AgNa₃O (Pm3̄m) (-2.4% biaxial strain in the (001) plane, other dimensions held) was studied in PBEsol, where its lowest optical phonon frequency at Γ (imaginary shown as negative) equals 91.81 cm^-1.
Cs₃BrI₂ (P4/mmm) (+1.5% biaxial strain in the (001) plane) was studied in PBEsol, where its lowest optical phonon frequency at Γ (imaginary shown as negative) equals 23.65 cm^-1.
Within PBE, trisodium orthovanadate (I4̄2m) is found to have a lowest optical phonon frequency at Γ (imaginary shown as negative) of 136.2 cm^-1, a direction-averaged optical dielectric constant of 2.644, a polarization-averaged long-wavelength refractive index of 1.626 and a birefringence (ne − no) of -0.003.
SnS2 (Fd-3m) was studied in PBE, where its lowest optical phonon frequency at Γ (imaginary shown as negative) equals 59.79 cm^-1.
Within r²SCAN, lanthanum orthoniobate (P4̄m2) is found to have a lowest optical phonon frequency at Γ (imaginary shown as negative) of -238.7 cm^-1.
Within PBE, antifluorite sodium monoxide (+2.4% biaxial strain in the (110) plane) is found to have a lowest optical phonon frequency at Γ (imaginary shown as negative) of 216.0 cm^-1, a direction-averaged optical dielectric constant of 3.322 and a polarization-averaged long-wavelength refractive index of 1.823.
Al₄In₂N₃As₃ (Cm) was studied in MACE-MPA-0 (machine-learned potential), where its lowest optical phonon frequency at Γ (imaginary shown as negative) equals 65.94 cm^-1.
LaMnCu (Imma) was studied in MACE-MPA-0 (machine-learned potential) (remark: not the ground state), where its lowest optical phonon frequency at Γ (imaginary shown as negative) equals 42.56 cm^-1.
Within MACE-MPA-0 (machine-learned potential), scandium orthotantalate (Cmmm) is found to have a lowest optical phonon frequency at Γ (imaginary shown as negative) of 16.12 cm^-1.
Within SevenNet-0 (machine-learned potential), CsCl-type cobalt monoaluminide (+4.5% uniaxial strain along [111]) is found to have a lowest optical phonon frequency at Γ (imaginary shown as negative) of 197.3 cm^-1.
Within PBEsol, NaSnP (P4/nmm) is found to have a lowest optical phonon frequency at Γ (imaginary shown as negative) of 50.45 cm^-1.
Within PET-OMAD-S+D3(BJ) (machine-learned potential), ordered GaTe₀.₅Se₀.₅ (R3m) is found to have a lowest optical phonon frequency at Γ (imaginary shown as negative) of 24.93 cm^-1.
Within PBEsol, ordered Cd₀.₂₅Zn₀.₇₅S (P3m1) (on the lattice of MgZn3S4) is found to have a lowest optical phonon frequency at Γ (imaginary shown as negative) of 40.29 cm^-1.
Within LDA, boron nitride (P6₃/mmc) is found to have a lowest optical phonon frequency at Γ (imaginary shown as negative) of 37.54 cm^-1.
ordered In₀.₃₇₅Al₀.₆₂₅N (Pm) (on the lattice of Ga3Al5N8) was studied in PBEsol, where its lowest optical phonon frequency at Γ (imaginary shown as negative) equals 64.46 cm^-1, its direction-averaged optical dielectric constant equals 5.332 and its polarization-averaged long-wavelength refractive index equals 2.309.
LaCs₃Br₆ (Fm3̄m) was studied in PET-OMAD-S (machine-learned potential), where its lowest optical phonon frequency at Γ (imaginary shown as negative) equals -38.45 cm^-1.
Nb2MoRu9 (P4/mmm) was studied in PET-OMat-S (machine-learned potential), where its lowest optical phonon frequency at Γ (imaginary shown as negative) equals 90.05 cm^-1.
Within GFN1-xTB (tight binding), germanium carbide (Pnnm) is found to have a lowest optical phonon frequency at Γ (imaginary shown as negative) of 113.1 cm^-1.
A sheet of CdO (on the lattice of SnO) was studied in PBEsol, where its lowest optical phonon frequency at Γ (imaginary shown as negative) equals 70.59 cm^-1.
Within PBEsol+D3, ordered Sn₀.₅Si₀.₅C (R3m) is found to have a lowest optical phonon frequency at Γ (imaginary shown as negative) of 170.1 cm^-1.
Within SevenNet-0 (machine-learned potential), YInSc₂N₄ (P4/mmm) is found to have a lowest optical phonon frequency at Γ (imaginary shown as negative) of 105.8 cm^-1.
GaCaLiAs₂ (P3m1) was studied in PBE, where its lowest optical phonon frequency at Γ (imaginary shown as negative) equals 92.21 cm^-1.
Within GFN1-xTB (tight binding), cubic gallium monophosphide (+2% biaxial strain in the (110) plane, other dimensions held) is found to have a lowest optical phonon frequency at Γ (imaginary shown as negative) of 273.9 cm^-1.
Within PBE, rock-salt AgCl (Fm-3m) (+0.8% biaxial strain in the (111) plane) is found to have a lowest optical phonon frequency at Γ (imaginary shown as negative) of 87.20 cm^-1.